Calculated properties

Within HSE06, CuSiF6 in P-1 is found to have a sizes of the largest moments within atomic spheres (Cu) of 0.86 μB.

Ag2 K2 S4 Zr1 in C222 was studied in r2SCAN+rVV10, where its volume equals 25.8 Å³ per atom.

Within r²SCAN, Ag2 La5 Ru1 in Pbam is found to have a volume of 29.9 Å³ per atom.

Within r²SCAN, Au2 Cu1 Hf1 Sc2 Zn3 in Amm2 (remark: metallic, and in good metals electrons carry most of the heat) is found to have a bulk over shear modulus of 3.08, a longitudinal sound speed of 4.14 km/s, a transverse sound speed of 1.97 km/s, a mean sound speed of 2.22 km/s, a Debye temperature of 255 K and a minimum lattice thermal conductivity of 0.67 W/(m K).

Within r²SCAN, Ni1 Pd3 Sb4 Sr2 in P-4m2 is found to have a states at the Fermi level of 0.46 per eV per atom.

Within r²SCAN, Al1 In2 Sr8 in Immm is found to have a quadrupole coupling size (Al) of 3.80 MHz and a highest NQR line (Al) of 1.10 MHz.

Ag2CuTaS4 in Pmn21 was studied in r²SCAN, where its electron density of states mass equals 2.1 m_e, its effective density of conduction states at 300 K equals 7.7e+19 per cm³, its distance to the next conduction band equals 0.00 eV, its hole mass equals 1.4 m_e, its hole density of states mass equals 1.4 m_e and its effective density of valence states at 300 K equals 4e+19 per cm³.

Within r2SCAN+rVV10, RbPdPuTe3 in P21/m is found to have a volume of 34.4 Å³ per atom.